Calculated properties

| Crystal | Space group | Case | Functional | Remark | Result |
|---|---|---|---|---|---|
| baddeleyite (zirconia) | - | Pt at the Zr position (Pt_Zr), net spin 0 μB at charge 0 and 1 μB at charge -1 | hybrid DFT (HSE06) | one charge is never the lowest (negative U); such barriers missed their lab check, and real ones can be far lower | Eb (Marcus), electron capture, q = 0 0.04 eV |
| c-indium oxide | - | As at the O position (As_O), net spin 1 μB at charge +4 and 0 μB at charge +3 | HISS | it has rearranged away from the named sites; one charge is never the lowest (negative U); such barriers missed their lab check, and real ones can be far lower | Eb (Marcus), electron capture, q = +4 0.07 eV |
| rutile germanium dioxide | - | Co at the Ge position (Co_Ge), net spin 0 μB at charge -1 and 1 μB at charge -2, in a metastable form at charge -2 | DFT (r2SCAN) | a lower electronic state was found; a real capture probably passes through an excited state; one charge would lose its carrier to a band; from an extrapolated curve; such barriers missed their lab check, and real ones can be far lower | Eb (Marcus), electron capture, q = -1 0.80 eV; hole capture barrier from Marcus theory (initial charge state -2) 1.49 eV |
| 4H-silicon carbide | No. 186 | Mg–Be defect pair (Mg_Si–Be_Si), on the hexagonal site of Si and the hexagonal site of Si, net spin 1 μB at charge -1 and 0 μB at charge -2, in a metastable form at charge -2 | hybrid DFT (HSE06) | the spin is unsure; such barriers missed their lab check, and real ones can be far lower | Eb (Marcus), electron capture, q = -1 1.76 eV; hole capture barrier from Marcus theory (initial charge state -2) 0.37 eV |
| beta-silicon nitride | - | Ge–C defect pair (Ge_Si–C_Si), net spin 1 μB at charge +1 and 0 μB at charge 0, in a metastable form at charge 0 | DFT (r2SCAN) | other motions may carry the capture; one vibration describes it poorly; from an extrapolated curve; such barriers missed their lab check, and real ones can be far lower | Eb (Marcus), electron capture, q = +1 2.48 eV |
| wurtzite GaN | P63mc | O on N's site next to a vacancy of Ga, net spin 1 μB at charge +1 and 2 μB at charge 0 | hybrid DFT (HSE06) | the spin is unsure; may be a broken-symmetry spin state; the carrier's state changes on the way, so the curve is extrapolated; the carrier changes its orbital on the way; such barriers missed their lab check, and real ones can be far lower | Eb (Marcus), electron capture, q = +1 1.54 eV |
| aluminum nitride | - | Ir at the Al position (Ir_Al), net spin 3 μB at charge -1 and 2 μB at charge -2 | DFT (r2SCAN) | such barriers missed their lab check, and real ones can be far lower | Eb (Marcus), electron capture, q = -1 0.01 eV; hole capture barrier from Marcus theory (initial charge state -2) 1.79 eV |
| cubic diamond (carbon) | - | O–Be defect pair (O_C–Be_C), net spin 1 μB at charge -1 and 0 μB at charge -2 | HISS | such barriers missed their lab check, and real ones can be far lower | Eb (Marcus), electron capture, q = -1 0.38 eV |
| gallium arsenide | - | H–As defect pair (H_i–As_Ga), net spin 0 μB at charge +1 and 1 μB at charge 0, in a metastable form at charge +1 | HISS | one charge is never the lowest (negative U); such barriers missed their lab check, and real ones can be far lower | Eb (Marcus), electron capture, q = +1 0.99 eV; classical activation energy for hole capture at charge 0, from the CC diagram 1.07 eV; hole capture barrier from Marcus theory (initial charge state 0) 0.73 eV |
| h-boron nitride | - | Mg at the B position (Mg_B), net spin 1 μB at charge 0 and 0 μB at charge -1 | DFT (r2SCAN) | it has rearranged away from the named sites; such barriers missed their lab check, and real ones can be far lower | hole capture barrier from Marcus theory (initial charge state -1) 0.45 eV |
| diamond cubic Si | Fd-3m | B on Si's site next to Pt on Si's site, net spin 1 μB at charge 0 and 0 μB at charge -1 | DD-r2SCAN | such barriers missed their lab check, and real ones can be far lower | Eb (Marcus), electron capture, q = 0 0.30 eV; hole capture barrier from Marcus theory (initial charge state -1) 1.11 eV |
| germanium | - | vacancy–P defect pair (V_Ge–P_Ge), net spin 0 μB at charge -1 and 1 μB at charge -2 | hybrid DFT (HSE06) | the spin is unsure; other motions may carry the capture; depends on the cell's size; such barriers missed their lab check, and real ones can be far lower | hole capture barrier from Marcus theory (initial charge state -2) 0.40 eV |
| zinc-blende SiGe | - | H–vacancy defect pair (H_i–V_Si), an ordered alloy, net spin 1 μB at charge 0 and 2 μB at charge -1 | DFT (r2SCAN) | the spin is unsure; other motions may carry the capture; such barriers missed their lab check, and real ones can be far lower | hole capture barrier from Marcus theory (initial charge state -1) 0.13 eV |
| HZO | No. 7 | C at the O position (C_O), on the O site with 2 Hf + 2 Zr neighbours at a mean 2.19 Å, net spin 0 μB at charge +4 and 1 μB at charge +3, in a metastable form at charge +4 | DFT (r2SCAN) | it has rearranged away from the named sites; such barriers missed their lab check, and real ones can be far lower | Eb (Marcus), electron capture, q = +4 0.42 eV |
| m-hafnium oxide | - | F–Ca defect pair (F_i–Ca_Hf), net spin 1 μB at charge -2 and 0 μB at charge -3, in a metastable form at charge -3 | DD-r2SCAN | one charge is never the lowest (negative U); the host also self-traps holes; such barriers missed their lab check, and real ones can be far lower | hole capture barrier from Marcus theory (initial charge state -3) 0.17 eV |
| tetragonal rutile tin dioxide | - | Mg at the Sn position (Mg_Sn), net spin 2 μB at charge 0 and 1 μB at charge -1 | hybrid DFT (HSE06) | the carrier changes its orbital on the way; such barriers missed their lab check, and real ones can be far lower | Eb (Marcus), electron capture, q = 0 0.16 eV; hole capture barrier from Marcus theory (initial charge state -1) 0.01 eV |
| monoclinic gallium oxide | - | vacancy–N defect pair (V_O–N_O), on the O site with 4 Ga neighbours at a mean 2.01 Å and the O site with 3 Ga neighbours at a mean 1.87 Å, net spin 1 μB at charge 0 and 0 μB at charge -1, in a metastable form at charge 0 | DD-r2SCAN | one charge is never the lowest (negative U); the host also self-traps holes; such barriers missed their lab check, and real ones can be far lower | hole capture barrier from Marcus theory (initial charge state -1) 0.50 eV |
| cubic yttrium oxide | - | Sb at the Y position (Sb_Y), on the Y site with 6 O neighbours at a mean 2.28 Å, net spin 0 μB at charge +2 and 1 μB at charge +1 | DD-r2SCAN | one charge is never the lowest (negative U); such barriers missed their lab check, and real ones can be far lower | Eb (Marcus), electron capture, q = +2 0.05 eV |
| anatase titanium dioxide | No. 141 | Ni at the Ti position (Ni_Ti), net spin 1 μB at charge +1 and 0 μB at charge 0 | hybrid DFT (HSE06) | the same atoms are lower as another defect; a lower electronic state was found; from an extrapolated curve; such barriers missed their lab check, and real ones can be far lower | Eb (Marcus), electron capture, q = +1 0.48 eV |
| gallium phosphide | - | Hg at the Ga position (Hg_Ga), net spin 1 μB at charge 0 and 0 μB at charge -1 | hybrid DFT (HSE06) | depends on the cell's size; such barriers missed their lab check, and real ones can be far lower | hole capture barrier from Marcus theory (initial charge state -1) 0.04 eV |
| monoclinic IGZO | No. 10 | Li–Al defect pair (Li_Zn–Al_Zn), with its cations ordered, net spin 1 μB at charge +1 and 0 μB at charge 0 | DD-r2SCAN | from an extrapolated curve; such barriers missed their lab check, and real ones can be far lower | Eb (Marcus), electron capture, q = +1 0.49 eV; classical activation energy for hole capture at charge 0, from the CC diagram 0.06 eV; hole capture barrier from Marcus theory (initial charge state 0) 0.05 eV |
| α-quartz SiO2 | P3221 | Al on Si's site next to C on Si's site, net spin 1 μB at charge 0 and 0 μB at charge -1 | hybrid DFT (HSE06) | other motions may carry the capture; the carrier changes its orbital on the way; one vibration describes it poorly; such barriers missed their lab check, and real ones can be far lower | Eb (Marcus), electron capture, q = 0 1.82 eV |
| 2H-tungsten diselenide | - | P at the Se position (P_Se), net spin 1 μB at charge 0 and 0 μB at charge -1 | DD-r2SCAN | depends on the cell's size; such barriers missed their lab check, and real ones can be far lower | hole capture barrier from Marcus theory (initial charge state -1) 0.27 eV |
| magnesium oxide | - | Pt at the Mg position (Pt_Mg), net spin 0 μB at charge +2 and 1 μB at charge +1 | DD-r2SCAN | the carrier changes its orbital on the way; such barriers missed their lab check, and real ones can be far lower | Eb (Marcus), electron capture, q = +2 1.29 eV; classical activation energy for hole capture at charge +1, from the CC diagram 0.54 eV; hole capture barrier from Marcus theory (initial charge state +1) 0.39 eV |
| antiferrodistortive strontium titanate | - | Ag at the Ti position (Ag_Ti), net spin 0 μB at charge +1 and 1 μB at charge 0 | DFT (r2SCAN) | the same atoms are lower as another defect; one charge is never the lowest (negative U); the carrier changes its orbital on the way; depends on the cell's size; may include a distortion of the host itself; such barriers missed their lab check, and real ones can be far lower | Eb (Marcus), electron capture, q = +1 0.22 eV; classical activation energy for hole capture at charge 0, from the CC diagram 0.02 eV; hole capture barrier from Marcus theory (initial charge state 0) 0.03 eV |
| zinc-blende CdTe | F-43m | Os on Cd's site, net spin 0 μB at charge +2 and 1 μB at charge +1 | hybrid DFT (HSE06) | such barriers missed their lab check, and real ones can be far lower | Eb (Marcus), electron capture, q = +2 0.55 eV; classical activation energy for hole capture at charge +1, from the CC diagram 0.03 eV; hole capture barrier from Marcus theory (initial charge state +1) 0.03 eV |
| zinc-blende ZnS | No. 216 | Zn-site vacancy (V_Zn), net spin 1 μB at charge -1 and 0 μB at charge -2 | DD-r2SCAN | one charge is never the lowest (negative U); the carrier changes its orbital on the way; such barriers missed their lab check, and real ones can be far lower | hole capture barrier from Marcus theory (initial charge state -2) 0.34 eV |
| hexagonal La2O3 | P-3m1 | Cr on La's site, net spin 5 μB at charge -2 and 4 μB at charge -3 | DFT (r2SCAN) | one charge is never the lowest (negative U); the spin is unsure; it has rearranged away from the named sites; one vibration describes it poorly; the host also self-traps holes; from an extrapolated curve; such barriers missed their lab check, and real ones can be far lower | hole capture barrier from Marcus theory (initial charge state -3) 2.48 eV |